DFT results

Calculations on BiSrO<sub>2</sub>I in Cmcm (-0.5% biaxial strain in the (010) plane) with SevenNet-0 (machine-learned potential) yield an E<sub>strain</sub> of 0.367 meV per atom and an average in-plane stress (σ<sub>xx</sub> + σ<sub>yy</sub>)/2 (tensile > 0) of -0.490 GPa.